First-principles data

1. Ag₂Te₂Se (C2/m, monoclinic), sheared by +2.4% between the [100] and [010] axes: r2SCAN DOS within ~0.2 eV of E_F 0.535 states/eV per atom, E_strain 0.181 meV/atom, shear component of the stress tensor 0.105 GPa
2. ordered Hf₀.₅Ti₀.₅Se₃ (Pm, monoclinic): rVV10 DOS within ~0.2 eV of E_F 0.217 states/eV per atom
3. Ca₃MnC₄ (C2/m, monoclinic): optB88-vdW DOS within ~0.2 eV of E_F 0.425 states/eV per atom, spin polarization P close to the Fermi level -45.36 %, maximum local spin moment 2.341 μB
4. TiTa (P4/mmm, tetragonal): PBEsol DOS within ~0.2 eV of E_F 1.950 states/eV per atom, avg. Fermi velocity v_F 3.841 10⁵ m/s